DFT results

Within DFT-PBEsol, a 2D sheet of Ti₄SeS₇ (-1.5% uniaxial strain along a shortest lattice vector) is found to have a vacuum work function of 5.7 eV.
A 2D sheet of GeSSe was studied in DFT-r2SCAN, where its VBM depth below vacuum equals 6.1 eV.
Within DFT (LDA), a 2D sheet of Zr₂VWSe₈ (remark: not the ground state; doubtful) is found to have a net magnetic moment μ of 0.1 μB/atom.
TiWRuPt [P4mm] was studied in DFT-PBE (remark: without LO-TO splitting), where its maximum zone-center phonon frequency (no LO-TO splitting) equals 252 cm^-1.
Within PBE+D3(BJ), Hg₃SSeTe [P3m1, No. 156] (remark: doubtful: it includes the strain energy of another functional's geometry) is found to have a ΔHf of -0.1 eV/atom.
Within DFT-r2SCAN, La3Pt3As4 [I-43d] is found to have a volume per atom of 23 A^3/atom.
Within DFT-PBE, Cr₂CN [R3̄m, No. 166] (spins alternating (11-20) planes) is found to have a D(E) averaged from about 0.4 eV below to about 0.4 eV above EF of 0.848 states/eV per atom, a largest local magnetic moment (spin contribution) of 1.692 μ_B and a total energy with respect to the ferromagnetically initialized calculation of 8.34 meV per Cr atom.
anatase-type SnO₂ (+3% uniaxial strain along [001]) was studied in DFT (LDA), where its lowest zone-center optical phonon frequency (negative if imaginary) equals 146.5 cm^-1 and its average high-frequency dielectric constant equals 4.138. When unstrained SnO2 (rutile, P42/mnm) is measured, the electronic permittivity is 4.
WSeS [Cm, No. 8] (-2% biaxial strain in the (001) plane) was studied in GFN1-xTB (tight binding), where its volume per atom equals 17 A^3/atom.
CuAu-I ordered InGaAs₂ was studied in HSE06+D3(BJ), where its theoretical E_gap equals 0.4 eV. Experiment gives Ga0.5In0.5As (alloy) a band gap of 0.8 eV (polycrystal, 100 K, direct, n = 5e16 to 2.5e18 cm-3, photoconductivity).
γ′-Ni₃Ga was studied in DFT-PBE, where its net magnetic moment μ equals 0.2 μB/atom. When Ni3Ga (Pm-3m) is measured, the saturation moment per atom is 0.122 μB (doped with 1 at.% Fe; printed per Fe atom, magnetization).
Within vdW-DF-C09, CdCl2 [R-3m] is found to have a compression modulus of 26 GPa.
ZrS₂ [P3̄m1, No. 164] was studied in vdW-DF2, where its volume per atom equals 25 A^3/atom.
Within MACE-MPA-0 (machine-learned potential), Sn5Ge7 [Cm] is found to have a ΔHf of 0.1 eV/atom.
Within DFT-r2SCAN, Hf7CN6 [R-3m] is found to have a ΔHf of -1.9 eV/atom.
Within PET-OMat-S (machine-learned potential), Pt₃Cu₃Si₂ [Pmmm, No. 47] (remark: without LO-TO splitting) is found to have a maximum zone-center phonon frequency (no LO-TO splitting) of 297 cm^-1.